LaEr₂NC₂ (P3̄m1, #164) by r²SCAN => energy of formation -0.57 eV per atom
molybdenum trifluoride (MoF₃) (R3̄c, #167) by GGA-PBEsol (remark: not the ground state) => energy of formation -2.14 eV per atom
Mg₂ScWS₅O (P1, #1) by HSE => energy of formation -1.37 eV per atom
antifluorite Be₂Si by vdW-DF2 => energy of formation 0.29 eV per atom
Zr₃S₂Se₄ (P3̄m1, #164) by r²SCAN (remark: doubtful: it includes the strain energy of another functional's geometry) => energy of formation -1.66 eV per atom
Cd₂GeSiN₄ (I4̄, #82) by r2SCAN+D3(BJ)-ATM => energy of formation -0.45 eV per atom
KNaLi₂Be₄Sb₄ (C2/m, #12) by PET-OMAD-S (machine-learned potential) => energy of formation -0.22 eV per atom
Be2SnPbPAs3 (P1) by optB88-vdW (remark: doubtful: it includes the strain energy of another functional's geometry) => energy of formation -0.13 eV per atom
V₂Ga (I4/mmm, #139) by r²SCAN => energy of formation -0.25 eV per atom
HfRu₂P₂ (I4/mmm, #139) by AM05 (remark: doubtful: it includes the strain energy of another functional's geometry) => energy of formation -0.87 eV per atom
W2IrRh (Cmmm) by PET-MAD-S 1.6 (machine-learned potential) => energy of formation -0.20 eV per atom
Ni₂AuAg₃ (P4/mmm, #123) by r²SCAN => energy of formation 0.21 eV per atom
Zr₆CN₅ (P3̄1m, #162) by GGA-PBEsol => energy of formation -1.70 eV per atom
MnCr2S4 (P-1) by r²SCAN (remark: doubtful) => energy of formation -1.10 eV per atom
chalcopyrite magnesium germanium phosphide by SevenNet-0 (machine-learned potential) => energy of formation -0.33 eV per atom
SrBi₂O₄ (C2/m, #12) by r2SCAN+D3(BJ) => energy of formation -1.89 eV per atom